Computed values

Q: What does LDA on PBEsol geometries give for randomly distributed substitutional Zr on Rh sites in elemental rhodium (Rh) (space group Fm-3m) (5.8 per 100 lattice sites)?
A: The density of states at the Fermi level is 1.2 states/(eV atom).